Relaxed structures from a DFT study of interstitial C near the interface of Al2O3 on 4H-SiC(0001)

They can include metastable forms and reference structures, such as a clean host or a free molecule. Learned potentials proposed many of the starting structures, and made any amorphous part.

A periodic cell (Al50C76H4O81Si75), relaxed in r2SCAN:
286
Lattice="11.0974 0 0 -0.4268 11.0892 0 0.2194 0.2714 24.2736" pbc="T T T"
C 8.183 0.779 0.134
C 7.322 3.735 0.215
C 4.294 4.447 0.196
C 6.478 6.658 0.22
C 0.432 8.181 0.241
C 5.577 9.626 0.19
C 0.039 0.114 0.297
C 5.183 1.521 0.338
C 10.325 3.074 0.261
C 3.427 7.533 0.345
C 8.679 8.916 0.266
C 2.617 10.491 0.333
C 2.232 2.338 0.381
C 1.289 5.227 0.4
C 9.457 5.974 0.436
Si 6.491 0.261 0.805
Si 8.608 2.505 0.801
Si 4.741 6.198 0.783
Si 6.889 8.404 0.785
Si 0.872 9.904 0.845
Si 0.47 1.841 0.897
Si 5.619 3.273 0.854
Si 7.728 5.445 0.895
Si 1.699 7.009 0.895
Si 9.002 10.682 0.884
Si 3.502 1.082 1.017
Si 2.646 4.056 1.006
Si 9.908 7.692 1
Si 3.93 9.218 0.95
Si 10.699 4.737 1.068
C 6.472 0.299 2.733
C 8.602 2.52 2.734
C 4.74 6.232 2.72
C 6.907 8.441 2.715
C 0.501 1.814 2.791
C 5.61 3.274 2.761
C 7.733 5.474 2.787
C 1.751 6.97 2.795
C 3.899 9.216 2.813
C 0.912 9.938 2.758
C 9.02 10.667 2.776
C 3.481 1.073 2.853
C 2.624 4.032 2.854
C 10.718 4.746 2.896
C 9.878 7.709 2.852
Si 1.761 0.565 3.418
Si 9.875 1.306 3.396
Si 6.897 2.029 3.369
Si 3.92 2.8 3.443
Si 8.996 4.237 3.431
Si 6.023 5.001 3.39
Si 3.051 5.765 3.421
Si 8.159 7.207 3.406
Si 5.19 7.954 3.368
Si 2.186 8.703 3.409
Si 10.303 9.446 3.415
Si 7.316 10.163 3.383
Si 4.351 10.921 3.427
Si 0.916 3.519 3.465
Si 0.059 6.483 3.466
C 1.766 0.562 5.308
C 9.877 1.308 5.297
C 6.889 2.035 5.279
C 3.911 2.789 5.323
C 0.919 3.518 5.339
C 9.01 4.251 5.318
C 6.027 5.003 5.29
C 3.051 5.751 5.313
C 0.061 6.479 5.339
C 8.161 7.216 5.3
C 5.184 7.955 5.278
C 2.192 8.698 5.304
C 10.307 9.445 5.305
C 7.314 10.166 5.284
C 4.335 10.917 5.311
Si 6.468 0.311 5.914
Si 3.478 1.058 5.922
Si 0.488 1.791 5.931
Si 8.588 2.528 5.923
Si 5.623 3.278 5.917
Si 2.629 4.021 5.934
Si 10.723 4.749 5.938
Si 7.735 5.494 5.921
Si 4.759 6.237 5.921
Si 1.769 6.975 5.936
Si 9.87 7.718 5.922
Si 6.885 8.447 5.918
Si 3.905 9.188 5.917
Si 0.916 9.928 5.928
Si 9.019 10.67 5.914
C 6.459 0.308 7.798
C 3.478 1.059 7.804
C 0.493 1.788 7.815
C 8.586 2.529 7.814
C 5.627 3.281 7.806
C 2.63 4.014 7.818
C 10.726 4.748 7.817
C 7.747 5.5 7.804
C 4.761 6.236 7.81
C 1.769 6.965 7.817
C 9.872 7.721 7.799
C 6.882 8.448 7.807
C 3.9 9.188 7.815
C 0.921 9.921 7.812
C 9.018 10.67 7.801
Si 8.153 0.799 8.432
Si 5.192 1.552 8.414
Si 2.204 2.286 8.433
Si 10.298 3.016 8.428
Si 7.33 3.791 8.447
Si 4.343 4.509 8.429
Si 1.339 5.237 8.434
Si 9.452 6.001 8.435
Si 3.475 7.46 8.44
Si 0.481 8.193 8.434
Si 8.587 8.944 8.435
Si 2.624 10.43 8.441
Si 10.733 11.146 8.427
Si 6.47 6.722 8.451
Si 5.61 9.674 8.45
C 8.13 0.792 10.328
C 5.194 1.566 10.288
C 2.21 2.291 10.345
C 10.29 3.003 10.311
C 4.344 4.499 10.326
C 1.337 5.217 10.327
C 9.472 6.017 10.307
C 6.475 6.716 10.338
C 3.461 7.451 10.336
C 0.488 8.184 10.323
C 8.58 8.95 10.314
C 10.736 11.133 10.31
C 7.344 3.811 10.365
C 5.597 9.667 10.357
C 2.626 10.446 10.351
Si 3.507 1.092 10.94
Si 0.487 1.774 10.894
Si 8.577 2.513 10.876
Si 5.646 3.281 10.895
Si 2.629 4.02 10.904
Si 10.708 4.747 10.924
Si 4.771 6.232 10.938
Si 1.746 6.931 10.923
Si 3.888 9.17 10.923
Si 0.918 9.9 10.927
Si 9.007 10.666 10.899
Si 6.417 0.305 10.972
Si 7.802 5.56 11.023
Si 9.868 7.74 10.954
Si 6.882 8.435 10.996
H 0.518 1.724 12.37
H 4.729 6.204 12.429
O 8.483 2.432 12.537
O 10.636 4.706 12.513
O 9.08 10.747 12.536
O 6.169 0.352 12.609
O 3.679 1.215 12.646
O 5.646 3.191 12.576
O 2.759 4.028 12.583
O 8.025 5.736 12.648
O 1.768 6.868 12.579
O 9.754 7.92 12.608
O 6.909 8.305 12.598
O 3.763 9.248 12.577
O 0.912 9.709 12.568
Al 4.212 10.819 13.398
Al 4.017 2.954 13.471
Al 8.118 7.435 13.546
Al 1.991 8.5 13.6
Al 9.603 1.084 13.718
Al 6.998 2.437 13.713
Al 9.445 4.156 13.664
Al 10.142 9.458 13.684
Al 2.53 5.457 13.862
O 10.372 2.65 14.127
O 10.49 11.142 14.396
O 7.814 3.824 14.523
O 2.754 10.198 14.534
O 7.996 1.079 14.586
O 3.951 4.489 14.611
O 2.92 7.138 14.554
O 8.679 8.923 14.611
O 0.478 8.794 14.729
O 5.209 2.337 14.813
O 2.072 1.664 14.867
O 1.319 4.53 14.945
Al 1.097 11.043 14.877
Al 0.749 2.782 15.065
O 9.827 5.239 15.076
O 5.093 10.8 15.135
O 7.668 6.79 15.22
Al 8.026 5.121 15.739
Al 6.778 11.225 15.786
Al 4.868 3.868 15.931
Al 0.213 5.467 15.983
Al 3.848 9.716 15.999
Al 4.838 1.26 16.234
Al 8.146 8.342 16.213
Al 3.017 7.312 16.266
O 1.073 6.88 16.509
O 4.705 8.186 16.509
O 11.007 2.326 16.63
Al 0.378 8.582 16.553
O 0.601 10.648 16.612
O 6.406 4.265 16.689
O 2.347 8.929 16.681
O 6.48 1.368 16.925
O 7.351 9.979 16.866
O 4.11 2.713 17.105
O 9.71 8.394 17.119
O 3.506 11.108 17.089
O 8.883 4.988 17.349
Al 0.278 0.901 17.615
O 0.319 4.649 17.609
C 3.081 5.989 17.681
O 7.24 7.377 17.683
Al 6.953 2.902 17.767
Al 10.071 3.481 17.761
Al 1.941 10.336 17.851
Al 5.545 7.764 18.088
O 8.61 2.53 18.154
O 3.254 7.128 18.344
O 1.903 0.952 18.425
Al 8.588 6.412 18.377
Al 3.316 2.021 18.547
O 0.632 8.901 18.53
O 9.693 11.098 18.506
Al 1.719 4.938 18.619
Al 7.101 10.248 18.665
O 5.518 9.423 18.852
Al 9.919 8.999 18.991
O 10.749 2.467 19.205
O 2.369 3.382 19.263
O 2.791 9.685 19.252
Al 9.234 1.312 19.439
O 6.188 3.429 19.361
O 9.8 7.163 19.404
Al 1.942 7.999 19.438
O 7.376 0.748 19.543
O 4.617 1.126 19.507
O 5.325 6.469 19.56
O 8.154 9.225 19.57
Al 4.29 10.417 19.639
O 8.083 5.48 19.796
O 1.42 6.216 19.776
Al 6.422 5.105 19.988
Al 1.036 2.675 20.245
Al 6.001 1.993 20.457
Al 9.425 6.279 20.945
O 10.178 9.52 20.866
O 2.855 7.909 20.964
O 1.661 1.256 21.11
Al 4.296 6.912 21.078
O 9.725 0.956 21.159
O 0.696 4.072 21.251
Al 8.483 9.153 21.373
O 4.403 10.168 21.384
Al 1.488 5.806 21.517
O 4.539 2.55 21.624
O 3.425 5.42 21.615
Al -0.106 11.053 21.578
O 8.24 7.373 21.726
O 7.319 2.287 21.771
O 6.428 5.084 21.82
O 11.018 6.875 21.785
O 5.635 7.83 21.849
O 1.153 9.692 21.933
O 9.274 4.679 22.023
O 7.22 10.31 21.964
Al 2.86 9.387 22.13
Al 3.12 1.46 22.154
Al 8.388 0.863 22.379
Al 7.689 3.916 22.519
Al 5.673 9.561 22.499
Al 4.025 4.064 22.631
Al 6.828 6.757 22.561
Al -0.04 8.501 22.581
Al 10.848 4.139 22.765
O 9.369 9.172 23.113
O 2.94 11.058 23.123
O 11.201 0.607 23.172
O 2.679 2.834 23.183
O 3.544 8.182 23.223
O 1.213 5.245 23.252
H 5.381 1.783 23.519
H 9.739 6.285 23.623

A periodic cell (Al50C76H4O81Si75), relaxed in r2SCAN:
286
Lattice="11.0974 0 0 -0.4268 11.0892 0 0.2194 0.2714 24.2736" pbc="T T T"
C 8.159 0.781 0.123
C 10.278 3.074 0.239
C 7.27 3.722 0.234
C 4.264 4.418 0.174
C 6.466 6.637 0.214
C 0.413 8.188 0.205
C 5.569 9.613 0.183
C 0.023 0.062 0.305
C 5.152 1.498 0.315
C 2.189 2.322 0.338
C 3.409 7.499 0.274
C 8.653 8.889 0.258
C 2.562 10.462 0.279
C 1.268 5.213 0.352
C 9.441 5.96 0.43
Si 6.464 0.25 0.802
Si 8.569 2.504 0.803
Si 4.719 6.17 0.757
Si 6.871 8.381 0.791
Si 0.43 1.827 0.852
Si 5.574 3.249 0.856
Si 7.704 5.429 0.9
Si 1.682 6.995 0.851
Si 3.902 9.192 0.895
Si 0.85 9.878 0.884
Si 8.971 10.661 0.865
Si 3.464 1.058 0.967
Si 2.615 4.036 0.978
Si 9.894 7.684 0.992
Si 10.691 4.725 1.069
C 6.449 0.282 2.723
C 8.575 2.506 2.731
C 4.717 6.211 2.698
C 6.886 8.422 2.711
C 3.45 1.046 2.814
C 0.471 1.788 2.757
C 5.578 3.253 2.756
C 2.595 4.009 2.829
C 7.713 5.457 2.786
C 1.731 6.951 2.764
C 9.863 7.692 2.844
C 3.871 9.192 2.77
C 0.895 9.908 2.773
C 8.997 10.648 2.759
C 10.698 4.729 2.889
Si 1.736 0.544 3.406
Si 9.849 1.287 3.386
Si 6.87 2.013 3.367
Si 3.889 2.775 3.427
Si 0.893 3.494 3.45
Si 8.974 4.22 3.431
Si 5.997 4.982 3.384
Si 3.028 5.743 3.403
Si 8.141 7.19 3.405
Si 5.166 7.934 3.352
Si 2.169 8.676 3.403
Si 10.28 9.427 3.417
Si 7.293 10.146 3.377
Si 4.323 10.899 3.404
Si 0.045 6.467 3.46
C 1.746 0.544 5.296
C 9.858 1.289 5.287
C 6.868 2.018 5.273
C 3.886 2.766 5.309
C 0.899 3.496 5.325
C 8.992 4.235 5.314
C 6.007 4.987 5.282
C 3.031 5.73 5.298
C 0.046 6.462 5.333
C 8.145 7.2 5.296
C 5.164 7.939 5.264
C 2.176 8.676 5.297
C 10.287 9.428 5.302
C 7.296 10.15 5.277
C 4.313 10.897 5.292
Si 6.447 0.293 5.909
Si 3.456 1.037 5.918
Si 0.468 1.771 5.929
Si 8.569 2.51 5.92
Si 5.599 3.26 5.911
Si 2.608 4.001 5.928
Si 10.708 4.731 5.937
Si 7.716 5.477 5.918
Si 4.739 6.221 5.916
Si 1.755 6.954 5.938
Si 9.855 7.7 5.925
Si 6.866 8.431 5.915
Si 3.887 9.169 5.915
Si 0.899 9.908 5.925
Si 9.001 10.653 5.914
C 6.443 0.291 7.794
C 3.46 1.039 7.801
C 0.477 1.771 7.812
C 8.57 2.513 7.807
C 5.608 3.266 7.796
C 2.612 3.999 7.811
C 10.714 4.731 7.817
C 7.731 5.485 7.798
C 4.744 6.223 7.806
C 1.757 6.948 7.821
C 9.86 7.704 7.801
C 6.867 8.432 7.804
C 3.885 9.173 7.812
C 0.906 9.901 7.81
C 9.004 10.655 7.8
Si 8.139 0.785 8.433
Si 5.174 1.537 8.415
Si 2.189 2.273 8.437
Si 10.282 2.998 8.429
Si 7.312 3.775 8.441
Si 4.324 4.495 8.427
Si 1.328 5.221 8.447
Si 9.436 5.983 8.437
Si 3.463 7.449 8.45
Si 0.471 8.174 8.444
Si 8.574 8.929 8.437
Si 2.607 10.41 8.448
Si 10.721 11.128 8.431
Si 6.456 6.706 8.452
Si 5.593 9.658 8.455
C 8.122 0.781 10.329
C 5.179 1.552 10.285
C 2.199 2.281 10.346
C 10.275 2.987 10.31
C 7.329 3.799 10.35
C 4.328 4.49 10.317
C 1.331 5.205 10.347
C 9.458 6 10.307
C 6.466 6.702 10.341
C 0.483 8.161 10.339
C 8.573 8.937 10.316
C 10.73 11.114 10.316
C 3.456 7.446 10.351
C 5.585 9.653 10.362
C 2.609 10.424 10.358
Si 3.491 1.072 10.947
Si 0.477 1.761 10.896
Si 8.558 2.506 10.883
Si 5.629 3.273 10.893
Si 2.627 4.005 10.931
Si 10.696 4.73 10.93
Si 4.762 6.217 10.94
Si 9 10.656 10.91
Si 6.409 0.295 10.967
Si 7.789 5.539 11.026
Si 1.751 6.916 10.955
Si 9.858 7.72 10.956
Si 6.874 8.422 10.997
Si 3.878 9.168 10.959
Si 0.906 9.876 10.952
H 0.509 1.715 12.371
H 4.724 6.185 12.432
O 8.449 2.46 12.543
O 10.605 4.687 12.515
O 9.092 10.743 12.542
O 6.189 0.341 12.598
O 3.642 1.176 12.626
O 5.636 3.229 12.557
O 2.782 4.029 12.608
O 1.836 6.863 12.619
O 9.754 7.895 12.611
O 6.913 8.289 12.598
O 3.751 9.273 12.617
O 0.886 9.655 12.6
O 8.018 5.7 12.658
Al 4.244 10.865 13.448
Al 4.053 2.953 13.531
Al 9.368 4.15 13.642
Al 8.128 7.437 13.55
Al 9.617 1.063 13.732
Al 6.938 2.387 13.726
Al 2.009 8.497 13.665
Al 10.207 9.425 13.699
Al 2.579 5.463 13.888
O 10.35 2.656 14.114
O 10.544 11.127 14.382
O 8.014 1.039 14.576
O 5.217 2.009 14.569
O 7.768 3.788 14.573
O 8.717 8.925 14.612
O 2.719 10.206 14.603
O 3.974 4.446 14.672
O 2.909 7.145 14.678
O 0.478 8.664 14.794
O 2.067 1.771 14.863
O 1.288 4.619 14.935
Al 1.135 11.164 14.898
Al 0.722 2.868 15.041
O 9.774 5.292 15.025
O 7.618 6.836 15.222
O 5.144 10.603 15.162
Al 7.925 5.15 15.72
Al 6.769 11.198 15.766
Al 0.148 5.551 15.937
Al 4.862 1.357 16.146
Al 3.835 9.71 16.074
Al 8.168 8.375 16.21
Al 4.499 4.426 16.356
Al 2.978 7.248 16.417
O 10.968 2.408 16.602
Al 0.415 8.623 16.624
O 0.604 10.723 16.612
O 6.29 4.421 16.724
O 1.112 6.855 16.745
O 4.602 8.124 16.769
O 2.346 8.931 16.835
O 6.492 1.399 16.867
O 7.384 10.002 16.886
O 4.181 2.767 16.994
O 3.479 11.217 17.038
O 9.736 8.432 17.129
O 3.392 5.658 17.151
O 8.873 5.056 17.295
Al 0.257 1.011 17.61
O 0.308 4.739 17.576
Al 6.879 2.977 17.678
Al 10.052 3.581 17.716
O 7.299 7.438 17.701
Al 1.915 10.476 17.859
O 8.557 2.649 18.116
Al 1.826 5.471 18.193
Al 5.643 7.795 18.191
O 1.881 1.13 18.375
Al 3.427 1.999 18.412
Al 8.625 6.447 18.354
O 9.669 11.21 18.524
O 0.585 9.076 18.6
Al 7.126 10.317 18.67
O 5.554 9.48 18.897
C 2.656 3.761 19.036
Al 9.894 9.053 18.962
O 10.72 2.556 19.16
O 6.153 3.459 19.334
Al 9.163 1.442 19.38
O 9.808 7.215 19.403
O 2.682 10.034 19.352
O 7.406 0.808 19.542
O 4.678 1.136 19.459
O 5.34 6.484 19.509
O 8.182 9.291 19.587
O 1.654 6.52 19.679
Al 4.312 10.429 19.707
O 8.103 5.487 19.757
Al 1.776 8.443 19.846
Al 6.434 5.119 19.936
O 2.374 3.717 20.302
Al 5.942 2.035 20.44
Al 0.789 2.796 20.411
O 3.399 8.195 20.594
Al 9.39 6.28 20.918
O 10.181 9.655 20.937
O 1.458 1.296 21.106
Al 4.406 6.93 21.075
O 9.655 1.177 21.183
O 0.265 4.25 21.209
Al 1.438 5.74 21.373
Al 8.487 9.169 21.39
O 1.346 9.098 21.527
O 4.507 10.355 21.47
Al 10.718 11.271 21.503
O 4.488 2.537 21.622
O 3.411 5.547 21.665
O 10.97 6.836 21.744
O 8.227 7.399 21.661
O 7.222 2.337 21.78
O 6.348 5.142 21.775
O 5.717 7.902 21.865
O 7.273 10.375 21.959
Al 3.014 1.46 22.089
O 9.062 4.799 22.112
Al 3.006 9.357 22.058
Al 8.284 0.953 22.377
Al 7.547 3.956 22.547
Al -0.029 8.501 22.532
Al 5.755 9.615 22.497
Al 3.957 4.085 22.592
Al 6.862 6.78 22.557
Al 10.654 4.347 22.824
O 2.712 10.98 23.029
O 2.603 2.833 23.136
O 3.51 8.067 23.127
O 9.327 9.084 23.114
O 1.171 5.234 23.201
O -0.16 11.329 23.161
H 5.352 1.773 23.495
H 9.696 6.332 23.619

A periodic cell (Al50C76H4O81Si75), relaxed in r2SCAN:
286
Lattice="11.0974 0 0 -0.4268 11.0892 0 0.2194 0.2714 24.2736" pbc="T T T"
C 8.173 0.776 0.128
C 10.322 3.055 0.224
C 7.313 3.724 0.224
C 4.278 4.419 0.176
C 6.481 6.635 0.235
C 0.43 8.186 0.212
C 5.578 9.612 0.186
C 0.049 0.066 0.302
C 5.17 1.498 0.316
C 3.418 7.493 0.281
C 8.669 8.892 0.26
C 2.582 10.455 0.29
C 2.21 2.315 0.374
C 1.286 5.212 0.377
C 9.454 5.959 0.428
Si 6.479 0.247 0.807
Si 8.603 2.499 0.797
Si 5.605 3.252 0.843
Si 4.734 6.171 0.765
Si 6.884 8.382 0.792
Si 0.455 1.818 0.883
Si 7.727 5.429 0.906
Si 1.696 6.995 0.87
Si 3.916 9.188 0.902
Si 0.867 9.876 0.888
Si 8.993 10.661 0.861
Si 3.487 1.053 0.982
Si 2.635 4.035 0.999
Si 10.698 4.719 1.049
Si 9.906 7.679 0.989
C 6.467 0.284 2.727
C 8.6 2.507 2.729
C 5.601 3.256 2.75
C 4.732 6.213 2.706
C 6.903 8.426 2.714
C 3.471 1.046 2.826
C 0.491 1.789 2.778
C 2.616 4.011 2.845
C 7.731 5.457 2.792
C 1.746 6.953 2.776
C 9.878 7.693 2.843
C 3.887 9.191 2.777
C 0.912 9.911 2.778
C 9.02 10.652 2.758
C 10.716 4.726 2.881
Si 1.755 0.545 3.417
Si 9.869 1.289 3.394
Si 6.891 2.017 3.365
Si 3.912 2.777 3.432
Si 8.995 4.222 3.432
Si 6.016 4.985 3.386
Si 3.045 5.747 3.413
Si 8.158 7.192 3.406
Si 5.183 7.936 3.357
Si 2.185 8.678 3.41
Si 10.298 9.428 3.418
Si 7.314 10.15 3.378
Si 4.342 10.898 3.411
Si 0.909 3.498 3.457
Si 0.057 6.465 3.46
C 1.763 0.55 5.306
C 9.874 1.295 5.294
C 6.886 2.025 5.274
C 3.906 2.772 5.315
C 0.915 3.504 5.333
C 9.01 4.239 5.317
C 6.023 4.992 5.285
C 3.047 5.737 5.306
C 0.06 6.466 5.335
C 8.161 7.206 5.298
C 5.179 7.944 5.269
C 2.191 8.682 5.303
C 10.303 9.433 5.305
C 7.313 10.156 5.278
C 4.329 10.901 5.298
Si 6.464 0.3 5.911
Si 3.474 1.044 5.924
Si 0.484 1.779 5.936
Si 8.586 2.517 5.924
Si 5.618 3.267 5.916
Si 2.625 4.007 5.934
Si 10.723 4.737 5.943
Si 7.732 5.483 5.921
Si 4.755 6.227 5.921
Si 1.768 6.961 5.942
Si 9.87 7.706 5.926
Si 6.882 8.437 5.916
Si 3.902 9.175 5.92
Si 0.914 9.914 5.931
Si 9.017 10.659 5.917
C 6.455 0.301 7.795
C 3.475 1.051 7.807
C 0.491 1.782 7.82
C 8.585 2.523 7.813
C 5.624 3.276 7.803
C 2.627 4.008 7.818
C 10.728 4.741 7.824
C 7.746 5.494 7.802
C 4.758 6.232 7.811
C 1.77 6.958 7.824
C 9.874 7.714 7.803
C 6.881 8.442 7.805
C 3.897 9.182 7.817
C 0.92 9.912 7.817
C 9.017 10.664 7.801
Si 8.15 0.794 8.434
Si 5.189 1.547 8.419
Si 2.203 2.284 8.445
Si 10.296 3.01 8.438
Si 7.329 3.785 8.447
Si 4.339 4.505 8.433
Si 9.451 5.995 8.44
Si 0.483 8.185 8.448
Si 8.586 8.939 8.438
Si 10.732 11.14 8.434
Si 1.342 5.233 8.451
Si 6.47 6.716 8.453
Si 3.475 7.458 8.452
Si 5.606 9.668 8.455
Si 2.621 10.424 8.454
C 8.129 0.791 10.326
C 5.192 1.567 10.291
C 10.287 3.003 10.324
C 4.342 4.502 10.326
C 9.473 6.017 10.31
C 6.479 6.714 10.341
C 0.493 8.178 10.342
C 8.581 8.95 10.317
C 10.736 11.131 10.318
C 2.21 2.297 10.358
C 7.346 3.811 10.359
C 1.345 5.223 10.35
C 3.466 7.456 10.352
C 5.594 9.664 10.359
C 2.621 10.446 10.367
Si 0.487 1.774 10.905
Si 8.568 2.511 10.892
Si 5.647 3.287 10.896
Si 2.636 4.024 10.939
Si 10.712 4.75 10.934
Si 4.776 6.231 10.944
Si 0.912 9.897 10.948
Si 9.004 10.669 10.908
Si 6.416 0.304 10.972
Si 3.506 1.097 10.96
Si 7.806 5.556 11.027
Si 1.76 6.935 10.959
Si 9.867 7.739 10.965
Si 6.881 8.435 10.996
Si 3.887 9.177 10.954
H 0.516 1.723 12.381
H 4.741 6.203 12.436
O 8.455 2.428 12.548
O 10.646 4.737 12.523
O 9.074 10.761 12.542
O 6.172 0.334 12.598
O 5.657 3.245 12.563
O 2.784 4.055 12.619
O 1.831 6.895 12.626
O 9.752 7.927 12.619
O 6.909 8.302 12.596
O 3.75 9.273 12.611
O 0.881 9.694 12.592
O 3.671 1.223 12.651
O 8.043 5.731 12.655
Al 4.221 10.863 13.416
Al 4.078 3.006 13.529
Al 8.122 7.453 13.554
Al 9.582 1.124 13.714
Al 9.431 4.224 13.674
Al 1.975 8.532 13.657
Al 10.15 9.481 13.698
Al 6.959 2.469 13.767
Al 2.552 5.482 13.916
O 10.36 2.699 14.113
O 10.486 11.177 14.388
O 7.826 3.853 14.545
O 7.995 1.097 14.605
O 8.68 8.945 14.617
O 2.692 10.227 14.564
O 5.245 2.239 14.703
O 3.969 4.502 14.673
O 2.861 7.139 14.709
O 0.453 8.79 14.795
O 2.036 1.75 14.9
Al 1.076 11.145 14.908
O 1.307 4.614 15.001
Al 0.715 2.871 15.073
O 9.824 5.325 15.075
O 5.077 10.796 15.137
O 7.626 6.831 15.221
Al 7.974 5.161 15.748
Al 6.746 11.244 15.783
Al 0.188 5.568 16.019
Al 3.794 9.83 16.022
Al 4.839 1.369 16.191
Al 8.114 8.386 16.211
Al 4.656 4.254 16.273
Al 2.862 7.464 16.414
O 4.618 8.339 16.528
O 10.938 2.446 16.628
Al 0.342 8.676 16.631
O 0.54 10.761 16.639
O 6.394 4.333 16.703
O 1.079 6.951 16.673
O 2.288 9.055 16.822
O 6.468 1.389 16.924
O 7.338 10.014 16.879
O 4.147 2.748 17.113
O 9.674 8.454 17.147
O 3.433 11.247 17.052
O 8.883 5.086 17.331
C 3.491 5.398 17.485
Al 0.204 1.031 17.623
Al 6.888 2.938 17.738
O 0.286 4.759 17.667
O 7.216 7.428 17.683
Al 10.019 3.596 17.768
O 3.854 6.599 17.84
Al 1.886 10.519 17.878
Al 5.494 7.748 18.06
O 8.553 2.631 18.157
O 1.833 1.145 18.414
Al 8.594 6.497 18.373
Al 3.323 2.107 18.532
Al 1.769 5.143 18.515
O 9.649 11.197 18.549
O 0.559 9.07 18.604
Al 7.056 10.27 18.674
O 5.476 9.44 18.858
Al 9.87 9.102 18.983
O 10.69 2.543 19.191
O 2.396 3.527 19.229
Al 9.143 1.419 19.42
O 6.169 3.459 19.371
O 9.789 7.259 19.426
O 2.662 10.006 19.355
O 4.604 1.174 19.49
O 7.353 0.781 19.555
O 5.454 6.477 19.622
O 8.145 9.289 19.604
O 1.624 6.439 19.741
Al 4.284 10.451 19.678
O 8.162 5.476 19.775
Al 1.756 8.413 19.836
Al 6.5 5.109 19.994
Al 1.047 2.771 20.12
Al 5.923 2.032 20.46
O 3.363 8.124 20.607
Al 9.431 6.28 20.925
O 10.178 9.693 20.929
O 1.53 1.319 21.067
Al 4.436 6.902 21.069
O 9.627 1.155 21.207
O 0.685 4.141 21.179
Al 8.497 9.166 21.4
O 4.503 10.317 21.442
Al 1.501 5.798 21.46
O 1.342 9.094 21.523
Al 10.733 11.32 21.498
O 4.441 2.546 21.614
O 3.424 5.469 21.608
O 8.267 7.38 21.711
O 7.217 2.323 21.796
O 6.467 5.122 21.824
O 11.004 6.829 21.761
O 5.713 7.885 21.912
O 9.26 4.668 22.023
Al 3.009 9.318 22.044
O 7.269 10.355 21.975
Al 3.009 1.426 22.128
Al 8.269 0.931 22.39
Al 7.674 3.937 22.537
Al -0.014 8.502 22.543
Al 5.75 9.604 22.498
Al 3.949 4.06 22.613
Al 6.878 6.775 22.584
Al 10.848 4.165 22.728
O 2.752 10.947 23.042
O 3.479 8.022 23.13
O 9.361 9.128 23.115
O 0.363 0.324 23.152
O 2.612 2.806 23.172
O 1.228 5.23 23.222
H 5.368 1.764 23.496
H 9.726 6.274 23.614
